Calculated properties

With PBE0-D3(BJ)//ωB97X-D3(BJ), we obtain for the gas-phase ion-pair formation e⁻ + Hguan → CH3CHNC(N(CH3)2)NHCH(CH3)2⁺ + CH3⁻ + e⁻ (parent molecule: N,N'-diisopropyl-N'',N''-dimethylguanidine) (remark: not checked against measurements) a thermochemical onset at 0 K of 7.82 eV. With r2SCAN meta-GGA, we obtain for an O atom (bonded to 1 Ga and 2 Zn; 2.88 Å from the defect) at an O vacancy holding two H (charge 0; as two H on metals; the missing O was bonded to 2 Ga and 2 Zn; nearest metals Ga at 1.9 Å, Zn at 2.3 Å, Zn at 2.7 Å, Zn at 3.0 Å and Ga at 3.0 Å) in amorphous Ga-Zn oxide (Ga:Zn = 1:1) (remark: such values missed their lab check; a learned potential made the glass) an electric quadrupole coupling constant C_Q of the O-17 nucleus of 4.49 MHz and an asymmetry parameter of the nuclear quadrupole interaction of 0.50. With r2SCAN + T-matrix and Boltzmann transport, we obtain for interstitial Na in zinc-blende GeSi (F-43m) (ordered model, charge +1, no free-carrier scattering, 1e20 defects/cm³) (remark: this method missed its lab check on dopants that give free carriers; the real, disordered material conducts heat much less well) a kL (T = 300 K, boundary scattering length 20 nm) of 8.18 W/(m K), a kL (T = 300 K, boundary scattering length 100 nm) of 19.0 W/(m K) and a kL (T = 300 K, boundary scattering length 1000 nm) of 44.6 W/(m K). With r2SCAN molecular dynamics, we obtain for a recoiling C atom in C (Fd-3m) (bonded to 4 C, 184-atom cell at 0 K, kicked along [-1 -0.52 -0.09], 43° from pointing at a bonded neighbour, on a line that passes 0.8 Å from the C atom 2.4 Å ahead) a maximum PKA displacement at a recoil energy of 11.9 eV of 0.88 angstrom, a maximum PKA displacement at a recoil energy of 17.2 eV of 1.21 angstrom, a maximum PKA displacement at a recoil energy of 20.6 eV of 1.47 angstrom, a maximum PKA displacement at a recoil energy of 24.8 eV of 1.81 angstrom, a maximum PKA displacement at a recoil energy of 29.7 eV of 2.16 angstrom and a maximum PKA displacement at a recoil energy of 35.7 eV of 2.47 angstrom. With harmonic transition-state theory on rev-vdW-DF2, we obtain for the reaction cyclo[CH(O)CHCHCHCHCH]* + O* → cyclo[CCHCH(O)CHCHCH]* + OH* on Ru(10-15) (remark: this method missed its lab check on barriers) a common logarithm of the rate constant of the forward reaction in s⁻¹ per site, at 200 °C and unit coverages of 1.4, a common logarithm of the rate constant of the forward reaction in s⁻¹ per site, at 300 °C and unit coverages of 3.4, a common logarithm of the rate constant of the forward reaction in s⁻¹ per site, at 400 °C and unit coverages of 4.9 and a log10 of the backward rate constant in site⁻¹ s⁻¹ at 300 °C and unit coverages of 6.5. With r2SCAN+rVV10//rev-vdW-DF2, we obtain for H2 adsorbed on the Ir(111) surface with 1.2 preadsorbed EtCp ligands per nm² (1.61 nm² of surface per periodic cell) (remark: the same calculation in rev-vdW-DF2 missed its lab check on clean surfaces) an adsorption energy, with more negative values meaning stronger binding of -0.09 eV. With r2SCAN+rVV10, we obtain for the reaction Ru(chd)(CO)3 → C9H7O3Ru* + H* (by C-H scission, with the H going to the surface's N; Ru(chd)(CO)3 = tricarbonyl(1,3-cyclohexadiene)ruthenium) on bare (100) face of TiN (cell footprint 1.16 nm²) a dTS(H–N) of the bond formed in the reaction of 1.27 angstrom, a dTS(C–H) of the bond cleaved in the reaction of 1.45 angstrom and a lower bound on the saddle-point imaginary frequency of 1259 1/cm. Calculations on an O atom (bonded to 3 Al at 1.75 to 1.97 Å; 2.1 Å from the defect's centre; 3.2 Å into the amorphous Al2O3 from the interface at the Ga face (0001) of GaN) at an O vacancy (charge +2; 3.6 Å into the amorphous Al2O3 from the interface at the Ga face (0001) of GaN) in a stack of Al2O3/GaN(0001) with PBEsol ΔSCF on HSE06 geometries (remark: atoms' shifts narrowly missed their lab check; one small model of the interface; the glass has partly ordered; includes a wider rearrangement of the stack) yield a ΔEB(O 1s) referenced to the average line position inside the a-Al2O3 layer without the defect of 0.32 eV, an initial-state contribution to the O 1s core-level shift relative to the mean line position inside defect-free amorphous Al2O3 of 0.52 eV and an O 1s binding energy shift arising from final-state effects, relative to the average line inside the amorphous Al2O3 in the absence of the defect of -0.20 eV. With GGA-PBEsol, we obtain for Na-Al co-doped wurtzite ZnO with 8.33% Na and 8.33% Al on the cation sites (stress-free, Zn40Na4Al4O48 SQS supercell, one configuration) (remark: the same calculation in r2SCAN+rVV10 missed its lab check) an optical dielectric constant normal to the c-axis of 4.73 and an εzz^∞ (z ∥ c) of 4.75. Calculations on the reaction Hf(HCOO)3* + Cl* + HCOOH(g) → Hf(HCOO)4* + HCl(g) at a top Hf atom (originally bonded to 4 O and 3 Cl) on chlorine-terminated m-HfO2(-111) with a Cl surface density of 9.2 nm⁻² (simulation cell with a 1.31 nm² cross-section parallel to the surface) with r2SCAN+rVV10 (remark: not checked against measurements; includes the strain of a crowded layer; may include a rearrangement of the surface) yield a ΔE_rxn for the ligand-uptake step of -0.91 eV. Calculations on the bond scission of adsorbed Ta(CO)3 that gives Ta(CO)2* and CO* on the Si-terminated (10-12) surface of TaSi2 with optB88-vdW//rev-vdW-DF2 (remark: the same calculation in rev-vdW-DF2 missed its lab check) yield a forward barrier Ea,fwd, referenced to the adsorbed reactant of 0.41 eV. Calculations on off-center Cl on Cu's site in CuAl (C2/m, No. 12) (Cu(4i) site with dNN = 2.49 Å (to Al), cell angle β = 125°) with RPBE (remark: not checked against measurements; a host atom left its site as it relaxed) yield a ΔEf relative to the most stable Cl site (Cu-rich limit set by E_f = 0 for a native defect) of 0.47 eV, a ΔEf relative to the most stable Cl site (Al-rich limit set by E_f = 0 for a native defect) of 0.33 eV and a defect formation energy relative to the lowest-energy Cl site, with chemical potentials halfway between their extremes of 0.33 eV. Calculations on the electron-induced heterolytic cleavage H2S → SH⁺ + H⁻ in the gas phase with r2SCAN-D4//ωB97X-D3(BJ) (remark: not checked against measurements) yield a thermochemical onset at 0 K of 13.46 eV. Calculations on the initial uptake of BCl3 with no inhibitor on clean Si(100)-p(2×2) with buckled dimers vs. amorphous Al2O3 with 7.2 OH/nm² (at 10 Pa precursor) with transition-state theory on HSE06-D3(BJ)//r2SCAN+rVV10 (no better than guessing on published processes) (remark: r2SCAN+rVV10 missed its lab check on sticking probabilities; first steps on ideal surfaces, not a film's selectivity; one patch of a glass that a learned potential made; the limits are for a further step that takes 1 s or no time; the slab has a lower form; this approach missed its lab check on selectivity; uptake on bare Si may be too high) yield a lower-bound log10 uptake selectivity (rate on bare Si over rate on Al2O3) at 600 °C of -2.5 and an upper limit at 600 °C of log10(uptake rate on bare Si / uptake rate on Al2O3) of 0.0. With r2SCAN meta-GGA, we obtain for an O atom (bonded to 3 Ga; 3.04 Å from the defect) at interstitial H (charge -1; as a hydroxyl; nearest metals Ga at 2.5 Å, In at 2.8 Å, Zn at 2.8 Å, Zn at 3.2 Å and Ga at 3.3 Å) in a-InGaZnO (In:Ga:Zn = 3:1:2) (remark: not checked against measurements; a learned potential made the glass; it may ionize in a larger cell; metals trap two of the electrons, and in HSE06 such forms are almost never as stable as charge +1; without the cell's charged background, about 0.2 eV higher per unit of positive charge; with the core hole its sign may differ) an initial-state chemical shift of the O 1s binding energy from its mean in the defect-free film of 0.81 eV and an O 1s binding energy shift in the initial-state approximation, relative to the same atom without the defect of 0.00 eV. With HSE06 on r2SCAN+rVV10 geometries, we obtain for a 3-layer stack of GaS in AbbA BaaB AbbA stacking (registry given bottom first, anions in caps) (remark: not checked against measurements) a mean on-site electrostatic potential of layer 2 with respect to that of layer 1 (layers labeled from the bottom) of 7.2 mV and a mean on-site electrostatic potential of layer 3 with respect to that of layer 2 (layers labeled from the bottom) of -7.2 mV. Calculations on randomly placed interstitial N atoms in Al3Sc (Pm-3m, No. 221) (2.9 defects per 100 lattice sites) with GGA-PBEsol yield a typical spacing from one nitrogen atom to the closest other nitrogen atom of 5.51 angstrom, a typical shortest N–Sc distance for each N atom of 2.16 angstrom, a typical shortest N–Al distance for each N atom of 2.01 angstrom, a typical spacing from one scandium atom to the closest other scandium atom of 4.06 angstrom, a typical shortest Sc–Al distance for each Sc atom of 2.86 angstrom and a typical spacing from one aluminum atom to the closest other aluminum atom of 2.86 angstrom. With HSE06 on r2SCAN geometries, we obtain for an O atom (bonded to 1 In and 3 Zn; 3.73 Å from the defect) at interstitial H (charge +1; as a hydroxyl; nearest metals Ga at 2.3 Å, Ga at 2.3 Å, Zn at 2.7 Å, In at 2.8 Å and Zn at 3.0 Å) in amorphous In-Ga-Zn oxide (In:Ga:Zn = 2:1:2) (remark: such values missed their lab check; a learned potential made the glass) an electric quadrupole coupling constant C_Q of the O-17 nucleus of -3.71 MHz. With harmonic transition-state theory on r2SCAN+rVV10//rev-vdW-DF2, we obtain for the splitting of surface-bound SiBrCl2 into surface-bound SiBrCl and one chlorine adatom on the silicon/titanium-terminated (131) face of C54 TiSi2 (a-axis shortest, c-axis longest) (remark: the same calculation in rev-vdW-DF2 missed its lab check on barriers) a log10 of the forward rate constant in s⁻¹ at 200 °C of 10.2, a log10 of the forward rate constant in s⁻¹ at 300 °C of 10.6, a log10 of the forward rate constant in s⁻¹ at 400 °C of 10.9 and a log10 of the backward rate constant in site⁻¹ s⁻¹ at 300 °C and unit coverages of -1.4. Calculations on the reaction Co(CO)(NO)* → Co(NO)* + CO* on Co/Si-terminated CoSi2(110) with harmonic transition-state theory on optB88-vdW//rev-vdW-DF2 (remark: the same calculation in rev-vdW-DF2 missed its lab check on barriers; the surface itself rearranges; the saddle is mainly another motion than the bond's breaking) yield a log10 of the forward rate constant in s⁻¹ at 200 °C of 10.7, a log10 of the forward rate constant in s⁻¹ at 300 °C of 11.0, a log10 of the forward rate constant in s⁻¹ at 400 °C of 11.2 and a log10 of the backward rate constant in site⁻¹ s⁻¹ at 300 °C and unit coverages of 5.5. Calculations on Pca2₁ Hf0.5Zr0.5O2 with 3.12% Be on cation sites, compensated by vacancies on 1.56% of O sites ((001) film, εxx = εyy = -2%, single SQS cell (Zr16Hf15BeO63)) with r2SCAN+rVV10 (remark: not checked against measurements) yield a unit-cell edge length a of 5.139 angstrom, a lattice parameter b of 4.937 angstrom and a cell length c of 5.146 angstrom. Calculations on the gas-phase oxidative addition of SiH2Cl2 to RhCl(PF3) to form RhH(SiHCl2)Cl(PF3) with PBE0-D3(BJ)//ωB97X-D3(BJ) (remark: the same calculation in ωB97M-V missed its lab check on activation energies; a lower saddle may exist; one step's saddle wasn't found in DFT) yield an enthalpy of the transition state at 298 K relative to the separated reactants for step 2 of 2 on the triplet pathway of 23.4 kJ mol⁻¹. Calculations on the gas-phase dissociative ionization e⁻ + AsH(tBu) → AsH + tBu⁺ + 2 e⁻ with r2SCAN-D4//ωB97X-D3(BJ) (remark: not checked against measurements) yield a thermochemical onset at 0 K of 8.80 eV. Calculations on a complex of a vacancy on the nitrogen sublattice and a hydrogen interstitial in sinoite (Si2N2O) (charge +1, spin 1/2, about C1 symmetry, nucleus: Si with 1 O at 1.60 Å and 2 N at 1.69 to 1.71 Å, with the most spin) with r2SCAN on HSE06 geometries (remark: this charge is never the stable one; the isotropic part lacks core polarization) yield a ²⁹Si isotropic hyperfine coupling constant of -359 MHz and an anisotropic ²⁹Si hyperfine constant b (A∥ = a + 2b) of -29.9 MHz.